Compound, Space group, Method, Remark, Result, observed
AgGaSiO₅, P1, DFT-r2SCAN, -, site magnetic moment (max.) 0.57 μB; μ_0M_s 0.02 T; magnitude of the spin polarization at the Fermi level 4 %; min(E_non-FM) − EFM -13 meV per magnetic atom, -
HfCrSn₂, Pmmm, DFT-r2SCAN, -, site magnetic moment (max.) 3.76 μB; μ_0M_s 0.00 T; magnitude of the spin polarization at the Fermi level 0.00 %; min(E_non-FM) − EFM -162 meV per magnetic atom, -
Nb₂Cr₄C₃, P4/nmm, DFT-r2SCAN, -, site magnetic moment (max.) 2.86 μB, -
Fe₃Ni, Fm-3m, DFT-r2SCAN, -, site magnetic moment (max.) 3.05 μB; μ_0M_s 2.36 T; magnitude of the spin polarization at the Fermi level 60 %; min(E_non-FM) − EFM 200 meV per magnetic atom, -
CuCF₆, P2₁, r²SCAN+rVV10, -, site magnetic moment (max.) 0.74 μB; μ_0M_s 0.00 T; min(E_non-FM) − EFM -15 meV per magnetic atom, -
HoCdMnScO₆, R3, r²SCAN+U, 4f moments left out, site magnetic moment (max.) 2.61 μB; μ_0M_s 0.00 T; min(E_non-FM) − EFM -2.8 meV per magnetic atom, -
TiCrB₄, R-3m, DFT-r2SCAN, -, site magnetic moment (max.) 0.84 μB; μ_0M_s 0.00 T; magnitude of the spin polarization at the Fermi level 0.00 %; min(E_non-FM) − EFM -24.4 meV per magnetic atom, -
K₂RuNbO₆, Fm-3m, DFT-HSE06, -, site magnetic moment (max.) 1.53 μB; μ_0M_s 0.00 T; min(E_non-FM) − EFM -111 meV per magnetic atom, -
AgCoF5, C2/c, r²SCAN+U, -, site magnetic moment (max.) 3.05 μB; μ_0M_s 0.00 T; min(E_non-FM) − EFM -26 meV per magnetic atom, -
FeCoAl₂, P4/mmm, DFT-r2SCAN, -, site magnetic moment (max.) 2.09 μB; μ_0M_s 0.00 T; magnitude of the spin polarization at the Fermi level 0.00 %; min(E_non-FM) − EFM -16 meV per magnetic atom, -
Ni₃NbO₆, P2/c, r²SCAN+U, the magnetic order is undecided, site magnetic moment (max.) 1.71 μB; μ_0M_s 0.11 T; min(E_non-FM) − EFM -38.2 meV per magnetic atom, -
CoRu3, P-6m2, DFT-r2SCAN, the magnetic order is undecided, site magnetic moment (max.) 2.02 μB; μ_0M_s 0.00 T; magnitude of the spin polarization at the Fermi level 0.00 %; min(E_non-FM) − EFM -2 meV per magnetic atom, -
Fe₂GeS₄, P-42m, r²SCAN+rVV10, -, site magnetic moment (max.) 3.09 μB; μ_0M_s 0.00 T; min(E_non-FM) − EFM -229 meV per magnetic atom, "Fe2GeS4 (phase not stated): ordered moment = 3.6 μB (for Fe, 4.2 K, Fe II site)"
Ni2MoO5, P-1, r²SCAN+U, the magnetic order is undecided, site magnetic moment (max.) 1.66 μB; μ_0M_s 0.25 T; min(E_non-FM) − EFM -6 meV per magnetic atom, -
Cr₂SnTe₅, P3, r²SCAN+rVV10, the magnetic order is undecided, site magnetic moment (max.) 3.18 μB; μ_0M_s 0.28 T; magnitude of the spin polarization at the Fermi level 16 %; min(E_non-FM) − EFM 0.0 meV per magnetic atom, -
MoCrC, Pna2₁, DFT-r2SCAN, -, site magnetic moment (max.) 1.78 μB; μ_0M_s 0.00 T; magnitude of the spin polarization at the Fermi level 0.00 %; min(E_non-FM) − EFM -56 meV per magnetic atom, -